Computed values

According to PBEsol, the band of the bend of CH bonded to two C and Cu (mixed with the C-C stretch of CH bonded to two C and Cu; C-C stretch of CH bonded to two C; the highest in wavenumber of 8 such; 2 modes per cell) at the reacting site after the step RuCp2 → Ru(C5H5)* + C5H5* on clean (111) surface of copper (cell area 0.9 nm²) (remark: such values missed their lab check in r2SCAN+rVV10; the product may have lower forms) has a harmonic band position averaged over modes with intensities as weights of 1368 cm⁻¹.
At the PBE0-D3(BJ)//ωB97X-D3(BJ) level, the gas-phase dissociative electron attachment e⁻ + Fe(chd)(CO)3 → Fe(CO)3⁻ + chd (chd: 1,3-cyclohexadiene) (remark: not checked against measurements; the double hybrid and the other functionals disagree; a ground state's spin is unsure) shows a thermochemical onset at 0 K of 0.75 eV.
At the r2SCAN molecular dynamics level, the recoil ejection of Hf from the surface of hydroxylated monoclinic HfO2(-111), with 2.3 terminal OH, 2.3 bridging OH and 2.3 H2O per nm² (single trajectory, Hf bonded to 6 O atoms of the slab and 2.31 Å lower than the highest atom, given 20.85 eV of kinetic energy along the outward normal, 1.31 nm² supercell, T = 0 K) (remark: may be off, as the trajectory didn't conserve energy well) shows a rise in potential energy 122.8 fs into the simulation of 12.62 eV, a rise in potential energy 155.8 fs into the simulation of 14.58 eV, a rise in potential energy 194.89 fs into the simulation of 14.86 eV, a rise in potential energy 249.37 fs into the simulation of 14.49 eV, a rise in potential energy 298.88 fs into the simulation of 15.14 eV and a rise in potential energy 346.42 fs into the simulation of 15.43 eV.
According to r2SCAN+rVV10//rev-vdW-DF2, the reaction CH3OH* → CH2OH* + H* on Ru(0001) precovered with 2.9 PF3 per nm² (1.02 nm² cell) (remark: the same calculation in rev-vdW-DF2 missed its lab check on clean surfaces' barriers; any barrier to entering the layer is left out) has an E_TS relative to the gas-phase reactant of -0.38 eV.
At the r2SCAN+rVV10 level, the etch step (*N)2(*NH)SiF + HCl(g) → (*N)(*NH)SiClF + *NH (HCl breaking the Si-N back bond (to *N)) on β-Si3N4(0001) with surface densities of 6.0 NH2/nm² and 6.0 NH/nm² (1.50 nm² surface cell) (remark: this method missed its lab check on barriers; a higher saddle may lie on the way; the saddle covers only a later part of the step) shows an E_a from the adsorbed state of 2.61 eV and a transition state energy with respect to the separated reactants of 1.50 eV.
At the HSE06 level, an N dangling bond (backed by two Si) near the interface of Si3N4 on Si(001) (1.6 Å into the amorphous Si3N4 from interface 2, total charge -1, reaction: N-H → bare N + H in a nearby bond) (remark: one path at one site in one model; the bonds that change differ from those named; the products have a lower arrangement; not checked against measurements) shows an energy of the final state relative to the neutral passivated site alone and an electron at the conduction edge of Si of 2.65 eV.
According to HSE06 on r2SCAN geometries, an O atom (bonded to 2 In and 2 Ga; 3.52 Å from the defect) at an O vacancy with one H 2.7 Å away (charge -1; as H on metal; the missing O was bonded to 1 In and 2 Ga; the metals nearest to the vacant site are Ga at 0.8 Å, In at 2.3 Å, Ga at 2.8 Å, Ga at 3.2 Å and Ga at 3.5 Å) in amorphous indium-gallium oxide (1:2 In:Ga) (remark: such values missed their lab check; a learned potential made the glass; metals trap two of the electrons, and in HSE06 such forms are almost never as stable as charge +1) has a C_Q(¹⁷O) of 3.35 MHz.
At the ωB97X-D3(BJ) level, the gas-phase silylation Cu(acac)2 + SiHCl3 → Cu(SiCl3)(acac) + Hacac (Hacac: acetylacetone (enol), acac: acetylacetonate) shows a R_Cu–O (reacting bond in reactant 1) of 1.92 angstrom, a Mayer bond order of the reacting Cu-O bond in the first reactant of 1.16, a Hirshfeld charge of Cu in the first reactant of 0.65 e, a bond distance d(H–Si) (reactant 2, reacting bond) of 1.47 angstrom and a Mayer bond order in reactant 2 of the H–Si bond involved in the reaction of 0.94.
According to ωB97X-D3(BJ), RuHF4 + SiH4 → RuH2F3 + SiH3F (gas-phase ligand exchange) has an entropy of activation at 298 K and 1 bar, quartet pathway, referenced to the separated reactants of -131.6 J/(mol K) and a ZPE(TS) − ZPE(reactants), quartet path, reactants at infinite separation of 4.6 kJ mol⁻¹.
At the harmonic transition-state theory on RPBE//rev-vdW-DF2 level, the elementary step Pt(CH2CHCH2)* + O* → Pt(CH2CHCH)* + OH* on Pt(111) shows a common logarithm of the rate constant of the forward reaction in s⁻¹ per site, at 200 °C and unit coverages of -1.0, a common logarithm of the rate constant of the forward reaction in s⁻¹ per site, at 300 °C and unit coverages of 1.4, a common logarithm of the rate constant of the forward reaction in s⁻¹ per site, at 400 °C and unit coverages of 3.2 and a 300 °C reverse rate constant per site at unit coverages, log10(k/s⁻¹) of 5.3.
According to LAK on r2SCAN geometries, Zn2SnO4 (P4122) with 12.5% of the Zn sites occupied by In (3.1×10²¹ cm⁻³) (neutral dopant in a periodic supercell, site coordinated by 4 O, undoped r2SCAN lattice parameters, site symmetry 2, without SOC) (remark: the same calculation in HSE06 missed its lab check; another form is close in energy, and other methods may prefer it) has a calculated change in the gap between the host-like VBM and CBM on doping of -0.271 eV.
According to DD-PBE0 on r2SCAN+rVV10 geometries, GdScO3 perovskite ((110) epilayer with 0% biaxial strain, sp. gr. P-1) (remark: not checked against measurements; 4f levels left out) has a calculated energy gap of 6.55 eV.
According to ωB97M-V/C-PCM//B3LYP-D4, the aqueous cleavage of the Si-N bond of Si(OH)3-NHSi(NH2)3 (a cluster model of silicon nitride) by H3PO4 (3 further explicit waters, etchant at 1 mol/L, associative path) (remark: this method missed its lab check; the change with temperature is unreliable; ωB97M-V's Si-N barriers are far below those from measured etch rates) has a log10 of the Eyring rate constant per bond (s⁻¹) at 80 °C and 1 M etchant of 5.3 and a log10 of the Eyring rate constant per bond (s⁻¹) at 160 °C and 1 M etchant of 5.6.
At the r2SCAN+rVV10 level, Sr4Ti3O10:Pb (Ruddlesden-Popper structure, 1 Pb in place of Sr per 2 f.u.) (sp. gr. P1, zero external stress) (remark: not checked against measurements) shows a maximum O displacement from the ideal position of 0.18 angstrom.
According to r2SCAN, mode I cleavage on (01-11) in aluminum oxide (R-3c, #167) (corundum-type structure, a corrugated cut whose sides interlock by 0.44 Å, with O outermost on both sides) has a P-wave modulus perpendicular to the plane of 470 GPa.
At the transition-state theory with Eckart tunneling on ωB97M-V//ωB97X-D3(BJ) level, the gas-phase oxidative addition Ru(CH2CHCHCH2)(CO)2 + CH4 → RuH(CH2CHCHCH2)(CH3)(CO)2 (remark: this method missed its lab check on rates; may be far slower at low pressure) shows a log10(k_∞/cm³ molecule⁻¹ s⁻¹) at 100 °C of -21.5, a log10(k_∞/cm³ molecule⁻¹ s⁻¹) at 200 °C of -19.7, a log10(k_∞/cm³ molecule⁻¹ s⁻¹) at 300 °C of -18.6 and a log10(k_∞/cm³ molecule⁻¹ s⁻¹) at 400 °C of -17.7.
At the LAK ΔSCF on r2SCAN geometries level, a Hf atom (bonded to 6 O at 2.03 to 2.29 Å and 1 Al at 3.33 Å; 4.0 Å from the defect's centre; 2.8 Å into the amorphous HfO2 from the electrode's outer plane) at C on O's site (0.4 Å outside the electrode's outer plane) in a stack of Ti3AlC(001)/a-HfO2/Ti3AlC(001) stack (remark: atoms' shifts narrowly missed their lab check; one small model of the interface; includes a wider rearrangement of the stack; atoms move off their sites; the stack's own moments are left out; a final state screened by an electron from the metal, up to 1 eV under the poorly screened one; the oxide's binding energies are probably too high) shows a Fermi-referenced Hf 4f binding energy of the solid minus the vacuum-referenced value for HfF4 gas of -8.58 eV.
According to r2SCAN, a Zn atom (bonded to 4 O; 3.08 Å from the defect) at an O vacancy holding one H (charge +1; as H on metal; the missing O was bonded to 1 In and 3 Zn; nearest metals In at 1.8 Å, Zn at 2.1 Å, Zn at 2.3 Å, Zn at 3.1 Å and Zn at 3.3 Å) in amorphous In-Zn oxide (In:Zn = 1:1) (remark: not checked against measurements; a learned potential made the glass; includes a lasting rearrangement of the glass; without the cell's charged background, about 0.2 eV higher per unit of positive charge; with the core hole its sign may differ) has an initial-state chemical shift of the Zn 1s binding energy from its mean in the defect-free film of 0.50 eV and an initial-state chemical shift of the Zn 1s XPS binding energy from the same atom's defect-free value of 0.35 eV.
At the r2SCAN level, gallium(III) oxide (R-3c, #167) (corundum phase, under uniaxial tensile stress in the [2-1-10] direction) (remark: past the first instability in r2SCAN; on a coarse k-mesh that may miss the band edges) shows a band gap at the r2SCAN maximum stress of 2.38 eV.
At the r2SCAN+rVV10 level, the reaction Si-OH + CH3OH → Si-OCH3 + H2O of one molecule with one Si-OH bond in SiO2 glass with six Si atoms per OH group (represented by Si36O75H6) (for the bond with the lowest-lying transition state identified) (remark: barely checked against measurements; the glass is a bond-switching model; probably about 0.2 eV too low, to judge by coupled cluster on molecules) shows an E_TS − E(lowest state of the molecule beside the bond) of 0.92 eV.
According to r2SCAN, interfacial diffusion of Ge at the Cu(111)/TaN(0001) coincidence interface with Ta-terminated WC-type TaN (4:3 coincidence cell, rotation angle 30°, TaN strained by -0.6% and -0.6%) (remark: this method missed its lab check; an idealized interface) has an E_m of the Ge–vacancy complex on Cu sites, ∥ [-101] of 0.62 eV and an E_m of the Ge–vacancy complex on Cu sites, ∥ [1-21] of 0.62 eV.
According to LDA, a PtSe2-supported SnSSe layer (Se-Sn-S upward) in AbC AcB registry (stacking listed bottom to top, anions in uppercase, layers strained to a common in-plane lattice constant) (remark: not checked against measurements; rough, as the gap is nearly or fully closed) has a d_int (distance between the layers' facing atomic planes) of 2.728 angstrom, a potential step (top vacuum minus bottom vacuum) of -9.0 mV, an interlayer shear frequency ω_S in the rigid-layer model of 19.8 cm⁻¹ and an ω_LBM (rigid layers) of 26.7 cm⁻¹.
At the r2SCAN level, aluminum at the zinc position complexed with magnesium at the zinc position in zinc(II) oxide (charge +1, Cs symmetry, local vibrational mode: the highest of 9) shows a kinetic energy distribution (KED) fraction for the Al atom in the defect of 0.40, a fraction of the mode's kinetic energy on an O atom 1.79 Å from the defect's Al (larger fraction of 2 such atoms) of 0.29, a fraction of the mode's kinetic energy on an O atom 1.79 Å from the defect's Al (smaller fraction of 2 such atoms) of 0.25 and a polar angle θ of the displacement relative to c (defect Al) of 89 degrees.
According to PBEsol, polar orthorhombic (Pca21) ZrO2 with Ce on 6.25% of the cation sites (+2% biaxial strain relative to the polar phase's (001) plane, lowest-energy orientation for this phase, one Zr30Ce2O64 SQS cell) (remark: not checked against measurements) has a calculated energy gap (counting any defect levels) of 2.03 eV.
At the optB86b-vdW on r2SCAN geometries level, W on Ti's site in TiSi (Pnma) (remark: not checked against measurements) shows a solution energy of W relative to bulk W and bulk Ti of 1.50 eV.
According to B3LYP-D4/C-PCM, the aqueous cleavage of the Si-Si bond of SiH(OH)-SiH2 in the ring SiH(OH)(SiH2)5 (a cluster model of amorphous silicon) by water (3 further explicit waters, in pure water, direct path with no adduct) (remark: this method missed its lab check) has a ΔG at 25 °C from the lower to the upper of the two points defining the ωB97M-V barrier of 105.0 kJ mol⁻¹.
At the PBEsol on HSE06 geometries level, tellurium at the phosphorus position complexed with a gallium vacancy in gallium(III) phosphide (charge -1, spin 1/2, about Cs symmetry, nucleus: P with 4 Ga at 2.36 to 2.38 Å, 3.79 Å from the atom with the most spin, mean of 2 alike) shows a net spin within the atom's Voronoi cell of 0.046 electrons.
At the r2SCAN+rVV10 level, the reaction Cl* + H* → HCl(g) (recombinative desorption) at neighbouring atoms of two dimers in one row (Ge-Cl and Ge-H) on otherwise clean Ge0.875Sn0.125(001)(2×1) of an unrelaxed epilayer lattice-locked to germanium, −1.9% biaxial strain (2.56 nm² surface cell) (remark: not checked against measurements; a state with two lone dangling bonds may have a lower, spin-polarized form; one random arrangement of the alloy) shows a reaction energy with products at infinite separation of 1.81 eV, a pre-desorption reaction energy (to adsorbed products) of 1.51 eV and a desorption energy of the gas-phase product of 0.30 eV.
At the r2SCAN + harmonic transition-state theory level, a regular Hf-O bond near the interface of orthorhombic Hf0.5Zr0.5O2(100) on amorphous Al2O3 (0.0 Å into the amorphous Al2O3 from interface 1, total charge 0, reaction: among the atoms of Hf-O + H2, a step that breaks Hf-O and H-H and forms Zr-H, Al-H and O-H) (remark: one path at one site in one model; a more direct path may be much lower; more than one step, with one saddle converged; only H's modes are counted; no tunnelling; not checked against measurements) shows a hydrogen-to-deuterium isotope effect on the forward reaction rate at 125 °C of 0.8, a hydrogen-to-deuterium isotope effect on the forward reaction rate at 400 °C of 1.1, a reverse H/D kinetic isotope effect at 125 °C of 1.5 and a reverse H/D kinetic isotope effect at 400 °C of 1.4.
At the ωB97M-V/C-PCM//B3LYP-D4 level, SiH2(OH)-GeH3 Si-Ge bond oxidation by peracetic acid (PAA) with HF in water, cluster model of SiGe (+3 explicit H2O, [preassociated etchant] = 1 M, stepwise oxidation) (remark: this method missed its lab check) shows a ΔG of the reactant complex vs. separated reactants (25 °C) of 31.5 kJ mol⁻¹, a G_rel of the 1st TS (Si–F formation with 5-fold H transfer, 25 °C, separated reactants as reference) of 76.2 kJ mol⁻¹, a Gibbs energy change from the separated reactants to the first intermediate (adduct) at 25 °C of 13.3 kJ mol⁻¹, a ΔG‡ of TS2 (Si–O bond making with H transfer, 25 °C) measured from the separated reactants of 75.1 kJ mol⁻¹, a ΔG(separated reactants → adduct Int2) at 25 °C of 73.5 kJ mol⁻¹ and a Gibbs energy of the third transition state relative to the separated reactants (Ge-O forms, Si-Ge breaks and O-O breaks, 25 °C) of 92.5 kJ/mol.
At the r2SCAN+rVV10 level, the reaction AsH2C(CH3)3(g) → AsHC(CH3)3* + H* (dissociative adsorption) at two neighbouring top atoms (bare Si and bare Si) on otherwise H-covered Si(111) (1.15 nm² cell) (remark: this method missed its lab check on barriers) shows an E_a from the adsorbed state of 0.05 eV, an E_TS relative to separated reactants of -1.13 eV and a backward reaction barrier of 1.59 eV.
At the LC-ωPBE level, a dangling bond on an N atom bonded to two Si, near Si3N4/polar-Al0.25Ga0.75N interfaces (2.7 Å into the amorphous Si3N4 from interface 1, the metal face, (0001), of Al0.25Ga0.75N against Si3N4, total charge 0, reaction: N• + H2 → N-H + H) (remark: one path at one site in one model; the dangling bond's spin starts on another atom; not checked against measurements) shows a ΔE of reaction, isolated reactants to isolated products of -0.43 eV.